DFT results

Formula, Space group, System, Method, Remark, Result
orthorhombic barium hafnium titanium oxide (Ba6Hf5TiO18), "Cmmm, orthorhombic", -, r2SCAN, -, compression modulus 172 GPa
rhombohedral aluminum rhodium oxide (AlRhO3), "R3m, rhombohedral", (0001) slab, r2SCAN, may be polar, E_surf 1.98 J/m²
tetragonal potassium molybdenum oxide (KMo4O6), "P4/mbm, tetragonal", (100) slab, r2SCAN, -, E_surf 0.98 J/m²
Hf2BeB3, Pmm2, -, r2SCAN, -, shear modulus μ 217 GPa; Young's modulus E 491 GPa
monoclinic barium lanthanum titanium oxide (Ba9La2Ti12O36), "Cm, monoclinic", -, r2SCAN, -, formation energy -3.43 eV atom⁻¹
rhombohedral indium gallium oxide (InGaO3), "R3c, rhombohedral", -, an optimally tuned hybrid (PBE-based), -, tuned fraction of short-range exact exchange 23.4 %; spread of the Wannier function used for tuning 1.29 Å²
rhombohedral platinum molybdenum oxide (Pt2MoO4), "R-3m, rhombohedral", -, r2SCAN, -, shear modulus μ 44 GPa; Young's modulus E 116 GPa
tetragonal rubidium indium gallium telluride (Rb2InGaTe4), "I-42m, tetragonal", "temperature: 600, bands: hse06, carriers: electrons, doping: 19", r²SCAN's bands fitted to HSE06's (with spin-orbit coupling), -, Eg used (HSE06+SOC) 1.41 eV